Crystal & Space group & Functional & Result \\
\hline
ScRh5In4 & P4/mmm & r2SCAN & ħω_p (intraband, unscreened) 3.82 eV; lowest unscreened intraband plasma energy over electric-field directions 2.91 eV; lowest volume plasmon energy Ep 12.69 eV; solar absorptance of an opaque sample 47 %; visible light transmission (VLT) through a 10 nm film 30 %; spectral width of the hyperbolic regime 0.00 eV \\
La3Pd4Ga4 & Immm & r2SCAN & imaginary part of the interband dielectric function at 3 eV 7.5; imaginary part of the interband dielectric function at 5 eV 6.9 \\
TiSiTe & P4/nmm & r2SCAN+rVV10 & imaginary part of the interband dielectric function at 3 eV 15; imaginary part of the interband dielectric function at 5 eV 12 \\
Cs4PdAs2S8 & P-1 & r2SCAN+rVV10 & mh* (11° from b) 2.8 mₑ; hole mass 8° off the c-axis 7.5 mₑ; effective mass of holes at 13° to the bc-plane normal 10 mₑ \\
YTiF7 & P21/c & r2SCAN & shear modulus 38.0 GPa; Young's modulus 93.2 GPa; Poisson's ratio (μ) 0.23; mass per unit volume 3.62 g/cm³; bulk modulus B 55.4 GPa; universal elastic anisotropy (AU) 1.7 \\
Tl2NiVF6 & Fm-3m & r2SCAN+U & m(Ni) 1.77 Bohr magnetons; m(V) 2.31 Bohr magnetons; m(F) 0.04 Bohr magnetons \\
La8Au2Al & Imm2 & r2SCAN & occupation n_5d per La atom 2.3; lanthanum 5d band centre (filled states only, Fermi level at zero) -1.26 eV; occupation n_4f per La atom 0.1; lanthanum 4f band centre (filled states only, Fermi level at zero) -1.05 eV; occupation n_5d per Au atom 9.5; gold 5d band centre (filled states only, Fermi level at zero) -4.91 eV \\
SrCu3Al5 & Cmcm & r2SCAN & imaginary part of the interband dielectric function at 0.5 eV 53; imaginary part of the interband dielectric function at 0.75 eV 45; imaginary part of the interband dielectric function at 1 eV 44; imaginary part of the interband dielectric function at 1.25 eV 32; imaginary part of the interband dielectric function at 1.5 eV 30; imaginary part of the interband dielectric function at 2 eV 24 \\